Simulation summary

We ran HSE06 ΔSCF on r2SCAN+rVV10 geometries on a Xe atom (no bond to the surface) of reacted XeF2 (split into Xe (with no bond to the surface) and 2 × F (on Ge)) on Ge(100)-(2×1):H with H–Ge–Ge–H dimers (coverage = 0.78/nm2) (remark: not checked against measurements; other products may be lower) and found that its Xe 3d5/2 binding energy shift relative to Xe bonded to 2 F in gas-phase XeF2 is -4.81 eV.